the gas-phase dissociative electron attachment e⁻ + AlMe2(Me-amd) → AlMe2⁻ + Me-amd, Me-amd: N,N'-dimethylacetamidinato by ωB97M-V//ωB97X-D3(BJ) (remark: not checked against measurements) → thermochemical threshold Eth(0 K) 4.28 eV
the gas-phase dissociative electron attachment e⁻ + SnMe2Et → SnMe2⁻ + C2H5 by B2GP-PLYP-D3(BJ)//ωB97X-D3(BJ) (remark: not checked against measurements) → thermochemical threshold Eth(0 K) 0.71 eV
gas-phase negative ion formation via e⁻ + AlCl2(OH) → AlCl(OH)⁻ + Cl by CCSD(T)//ωB97X-D3(BJ) (remark: not checked against measurements) → thermochemical threshold Eth(0 K) 3.06 eV
gas-phase dissociative ionization e⁻ + AlH(NMe3) → Al(NMe3) + H⁺ + 2 e⁻ by ωB97M-V//ωB97X-D3(BJ) (remark: not checked against measurements) → thermochemical threshold Eth(0 K) 16.67 eV
the gas-phase ion-pair formation e⁻ + RhBr(CO) → Rh(CO)⁺ + Br⁻ + e⁻ by PBE0-D3(BJ)//ωB97X-D3(BJ) (remark: not checked against measurements) → thermochemical threshold Eth(0 K) 7.43 eV
gas-phase dissociative electron attachment e⁻ + MoCp2(OMe)2 → MoCp(OMe)2 + Cp⁻ by B2GP-PLYP-D3(BJ)//ωB97X-D3(BJ) (remark: not checked against measurements) → thermochemical threshold Eth(0 K) 0.87 eV
the gas-phase dissociative ionization e⁻ + HfCpCl → HfCp⁺ + Cl + 2 e⁻ by ωB97M-V//ωB97X-D3(BJ) (remark: not checked against measurements; a ground state's spin is unsure; spin-contaminated) → thermochemical threshold Eth(0 K) 11.48 eV
gas-phase electron–CClI2 collision process yielding the CI2⁺ fragment ion, a neutral Cl atom and 2 free electrons by PBE0-D3(BJ)//ωB97X-D3(BJ) (remark: not checked against measurements) → thermochemical threshold Eth(0 K) 11.31 eV
formation of the SnCl(AsH3)⁺/Cl⁻ ion pair in electron collisions with free SnCl2(AsH3) molecules by ωB97M-V//ωB97X-D3(BJ) (remark: not checked against measurements) → thermochemical threshold Eth(0 K) 6.82 eV
the gas-phase dissociative electron attachment e⁻ + SiFBr → SiBr⁻ + F by B2GP-PLYP-D3(BJ)//ωB97X-D3(BJ) (remark: not checked against measurements) → thermochemical threshold Eth(0 K) 4.91 eV
gas-phase dissociative electron attachment e⁻ + Ru(tBu-dad) → Ru + tBu-dad⁻, tBu-dad: 1,4-di-tert-butyl-1,4-diazabutadiene by B2GP-PLYP-D3(BJ)//ωB97X-D3(BJ) (remark: not checked against measurements; a ground state's spin is unsure; an atom's spin-orbit lowering may be too small) → thermochemical threshold Eth(0 K) 2.41 eV
the gas-phase dissociative ionization e⁻ + CH2FCl → CH2Cl⁺ + F + 2 e⁻ by r2SCAN-D4//ωB97X-D3(BJ) → thermochemical threshold Eth(0 K) 13.46 eV
the gas-phase dissociative ionization e⁻ + W(NtBu)2(NMe2) → W(NtBu)2⁺ + NMe2 + 2 e⁻ by B2GP-PLYP-D3(BJ)//ωB97X-D3(BJ) (remark: not checked against measurements; spin-contaminated) → thermochemical threshold Eth(0 K) 10.59 eV
dissociative electron ionisation of an isolated WO molecule into W⁺, neutral O and 2 outgoing electrons by r2SCAN-D4//ωB97X-D3(BJ) (remark: not checked against measurements; includes a large, rough spin-orbit shift; a ground state's spin is unsure) → thermochemical threshold Eth(0 K) 14.85 eV
gas-phase dissociative electron attachment e⁻ + MoMeCl4 → MoMeCl3⁻ + Cl by r2SCAN-D4//ωB97X-D3(BJ) (remark: not checked against measurements) → thermochemical threshold Eth(0 K) 0.19 eV
formation of the PF3⁺ fragment ion via e⁻ + W(PF3) → W + PF3⁺ + 2e⁻ in the gas phase by ωB97M-V//ωB97X-D3(BJ) (remark: not checked against measurements; includes a large, rough spin-orbit shift; a ground state's spin is unsure) → thermochemical threshold Eth(0 K) 12.19 eV
the gas-phase dissociative ionization e⁻ + HfCl2I → HfCl2 + I⁺ + 2 e⁻ by PBE0-D3(BJ)//ωB97X-D3(BJ) (remark: not checked against measurements; includes a large, rough spin-orbit shift) → thermochemical threshold Eth(0 K) 14.12 eV
gas-phase negative ion formation via e⁻ + ReI2 → ReI⁻ + I by CCSD(T)//ωB97X-D3(BJ) (remark: not checked against measurements) → thermochemical threshold Eth(0 K) 1.31 eV
gas-phase electron-impact dissociative ionization InFI2 + e⁻ → F⁺ + InI2 + 2e⁻ by B2GP-PLYP-D3(BJ)//ωB97X-D3(BJ) (remark: not checked against measurements) → thermochemical threshold Eth(0 K) 21.73 eV
gas-phase ion-pair formation e⁻ + Si(tBu)Cl3 → Si(tBu)Cl2⁺ + Cl⁻ + e⁻ by B2GP-PLYP-D3(BJ)//ωB97X-D3(BJ) (remark: not checked against measurements) → thermochemical threshold Eth(0 K) 8.21 eV
gas-phase electron–PdH2 collision process yielding the PdH⁺ fragment ion, a neutral H atom and 2 free electrons by PBE0-D3(BJ)//ωB97X-D3(BJ) (remark: not checked against measurements; a species has a lower, rearranged form) → thermochemical threshold Eth(0 K) 9.86 eV
gas-phase dissociative electron attachment e⁻ + SiH2MeCl → SiH2Cl⁻ + CH3 by CCSD(T)//ωB97X-D3(BJ) (remark: not checked against measurements) → thermochemical threshold Eth(0 K) 2.02 eV
gas-phase ion-pair formation e⁻ + ZrCp(OH)2 → Zr(OH)2⁺ + Cp⁻ + e⁻ by ωB97M-V//ωB97X-D3(BJ) (remark: not checked against measurements) → thermochemical threshold Eth(0 K) 8.93 eV
gas-phase dissociative ionization e⁻ + TeH(OEt) → TeH⁺ + OEt + 2 e⁻ by r2SCAN-D4//ωB97X-D3(BJ) (remark: not checked against measurements; a structure keeps a stray imaginary mode) → thermochemical threshold Eth(0 K) 10.87 eV
gas-phase electron-impact dissociative ionization CF3NO + e⁻ → NO⁺ + CF3 + 2e⁻, parent molecule: trifluoronitrosomethane by r2SCAN-D4//ωB97X-D3(BJ) → thermochemical threshold Eth(0 K) 11.07 eV
gas-phase dissociative ionization e⁻ + NiCp(allyl) → Ni(allyl)⁺ + Cp + 2 e⁻ by r2SCAN-D4//ωB97X-D3(BJ) (remark: not checked against measurements) → thermochemical threshold Eth(0 K) 10.82 eV
the gas-phase ion-pair formation e⁻ + HfCpH → HfCp⁺ + H⁻ + e⁻ by PBE0-D3(BJ)//ωB97X-D3(BJ) (remark: not checked against measurements; a ground state's spin is unsure; a structure keeps a stray imaginary mode) → thermochemical threshold Eth(0 K) 8.33 eV
gas-phase electron–CuHCl collision process yielding the CuCl⁺ fragment ion, a neutral H atom and 2 free electrons by r2SCAN-D4//ωB97X-D3(BJ) (remark: not checked against measurements) → thermochemical threshold Eth(0 K) 11.54 eV
reaction C2H5Br(g) + e⁻ → CH2Br⁺(g) + CH3(g) + 2e⁻, parent molecule: bromoethane by CCSD(T)//ωB97X-D3(BJ) → thermochemical threshold Eth(0 K) 12.36 eV
O⁻ production by DEA to gas-phase (COF)2 with CFCFO as the neutral fragment, parent molecule: oxalyl fluoride by r2SCAN-D4//ωB97X-D3(BJ) (remark: not checked against measurements; a ground state's spin is unsure) → thermochemical threshold Eth(0 K) 6.37 eV
Cl⁻ production by DEA to gas-phase GeCl(OH)2 with Ge(OH)2 as the neutral fragment by B2GP-PLYP-D3(BJ)//ωB97X-D3(BJ) (remark: not checked against measurements) → thermochemical threshold Eth(0 K) -1.70 eV
gas-phase dissociative electron attachment e⁻ + TiF2(NMe2) → TiF2⁻ + NMe2 by ωB97M-V//ωB97X-D3(BJ) (remark: not checked against measurements) → thermochemical threshold Eth(0 K) 2.52 eV